{"compound": "HfO2 (T phase, P42/nmc symmetry)", "system": "lattice-matched to the polar phase's (001) plane under -3% biaxial strain, in its own preferred orientation by energy", "method": "DFT-LDA", "remark": "not checked against measurements", "one third of the trace of the optical dielectric tensor": 5.23}
{"compound": "Pca2_1 Hf0.5Zr0.5O2:(La,Sc) with 6.25% La and 6.25% Sc on the cation sublattice and 3.12% charge-compensating V_O on the O sublattice", "system": "fully relaxed, single Hf14Zr14La2Sc2O62 SQS", "method": "r2SCAN meta-GGA", "remark": "not checked against measurements; the polar phase is strongly distorted", "one third of the trace of the optical dielectric tensor": 4.78}